Simulation summary

Q: What does r2SCAN+rVV10 give for Cs₃Rb₃SrI₈ (R3̄m, no. 166)?
A: The closest Sr–I contact distance is 3.30 angstrom, the closest Rb–I contact distance is 3.64 angstrom and the closest Cs–I contact distance is 3.80 angstrom.